Simulation summary

[r2SCAN+rVV10] FeSi [Pm-3m], (110) surface, 17.4 Å film: density of states N(E) averaged over approximately EF ± 0.2 eV = 0.238 states/eV per atom
[MACE-MPA-0 (machine-learned potential)] Be3HgMgZnTe6 [Cm]: energy relative to the composition-weighted average of Be3HgZn2Te6 and Be3HgMg2Te6 in their P3m1 forms = 4.592 meV atom⁻¹
[MACE-MPA-0 (machine-learned potential)] BaMnN3 [Cmcm] (remark: doubtful: the cell is unstable against strain in DFT): VRH shear modulus G = 29.38 GPa, Hill Young's modulus EH = 77.73 GPa, νH = 0.323, speed of sound (longitudinal, polycrystalline) = 4.719 km/s, S-wave velocity of the polycrystalline material = 2.414 km/s, Debye temperature from elastic constants = 323.4 K
[hybrid DFT (HSE06)] AuNiBi2 [P-3m1], (10-10) slab, 7.5 Å film: theoretical bandgap = 0.0 eV
[r2SCAN+D3(BJ)-ATM+SOC] TaCu5 [P4/mmm], (110) surface, 7.7 Å film: workfunction = 4.5 eV
[PET-OMAD-S (machine-learned potential)] CdSiP2 [I-42d]: V/N = 21 Å³/atom
[DFT (r2SCAN)] ordered Sn0.375Si0.625 [Pm], aluminum at the tin position (site 1 of 3), 1 in 12: theoretical largest eigenvalue gap in the neighborhood of the Fermi level = 0.441 eV, theoretical highest occupied to lowest unoccupied eigenvalue gap = 0.000 eV
[r2SCAN+D3(BJ)-ATM] Sb3Te2Se2 [C2/m], (1 1 0) slab, 12.2 Å film (remark: doubtful: it includes the strain energy of another functional's geometry): γ_surf = 0.3 J m⁻²
[DFT (PBEsol)] SrRuPb2O6 [P21/c], (001) surface, 4.1 Å film: ionisation energy = 4.2 eV
[MACE-MPA-0 (machine-learned potential)] Ti3TaIn2 [P-3m1]: second-order elastic constant C44 = 55.19 GPa, νH = 0.318, speed of sound (longitudinal, polycrystalline) = 4.867 km/s, S-wave velocity of the polycrystalline material = 2.513 km/s, Debye temperature from elastic constants = 318.3 K
[rVV10] Ag2CdP2S6 [C2/c]: K0 = 39 GPa
[vdW-DF-cx] Au5Ag [P4/mmm], neutral interstitial carbon, 24-atom cell: density of states N(E) averaged over approximately EF ± 0.4 eV = 0.311 states/eV per atom